{"formula": "amorphous InGaZnO4 of low density (5.53 g/cm³)", "case": "In atom (bonded to 5 O; to 6 O without the defect; 2.22 Å from the defect) at an O vacancy (charge +2; the missing O was bonded to 2 In and 1 Zn; nearest metals In at 2.2 Å, In at 2.4 Å, Zn at 2.6 Å, Zn at 3.7 Å and Zn at 3.7 Å)", "xc": "HSE06 on r²SCAN geometries", "remark": "such values missed their lab check, which had only other elements; a learned potential made the glass", "¹¹⁵In quadrupolar coupling constant C_Q [MHz]": -286}